DFT results

According to HSE06, Cs2O3Te (P321) has a theoretical lowest direct bandgap of 4.87 eV.
According to HSE06, Cl2S2Ta (C2/m) has a theoretical lowest direct bandgap of 2.29 eV.
As measured, Al2CO (wurtzite, P63mc) has a density of 3.09 g/cm³ (X-ray density). According to HSE06, Al2CO (R-3m) has a theoretical lowest direct bandgap of 3.96 eV and a D_calc of 2.95 g/cm^3.
According to HSE06, Be4GaAsTe4 (Pmn21) has a theoretical lowest direct bandgap of 2.43 eV.